Simulation summary

Compound, Space group, Functional, Calculated VBM–CBM gap [eV]
AcInN2, P63/mmc, DFT (r2SCAN), 0.5
orthorhombic AgAlI4, Cmcm, r²SCAN+rVV10, 2.2